{"compound": "Ga2Np(10-10) surface", "space_group": "P6/mmm", "system": "outermost layer Ga, subsurface Np", "method": "r2SCAN", "tensile surface stress averaged over directions [N/m]": 2.6}
{"compound": "CuNi9O10(120) surface", "space_group": "P-1", "system": "outermost layer O, subsurface CuNi9O8", "method": "r2SCAN+U", "tensile surface stress averaged over directions [N/m]": 3.6}
{"compound": "BaTl2(10-10) surface", "space_group": "P6_3/mmc", "system": "outermost layer a half-occupied layer of Ba, subsurface Tl", "method": "r2SCAN", "tensile surface stress averaged over directions [N/m]": 0.9}
{"compound": "Tb6IrBr10", "space_group": "P-1", "system": "(11-3) surface, ending in 4 Br (out of Tb4IrBr10) over Tb, Tb4IrBr6 (out of Tb4IrBr10) and Tb", "method": "r2SCAN+rVV10", "tensile surface stress averaged over directions [N/m]": 0.0}
{"compound": "CoIrNbZn(110) surface", "space_group": "F-43m", "system": "outermost layer CoIrNbZn, subsurface CoIrNbZn", "method": "r2SCAN", "tensile surface stress averaged over directions [N/m]": 3.5}
{"compound": "CaFeNP(100) surface", "space_group": "P4/nmm", "system": "outermost layer CaFeNP, subsurface CaFeNP", "method": "r2SCAN", "tensile surface stress averaged over directions [N/m]": -0.2}
{"compound": "Al5Co6Fe(010) surface", "space_group": "Cmmm", "system": "outermost layer Co2Al2, subsurface FeCo2Al", "method": "r2SCAN", "tensile surface stress averaged over directions [N/m]": 1.8}
{"compound": "CuAu-I ordered In0.5Ga0.5As(112) surface", "system": "outermost layer As, subsurface InGa", "method": "r2SCAN+rVV10", "tensile surface stress averaged over directions [N/m]": 0.6}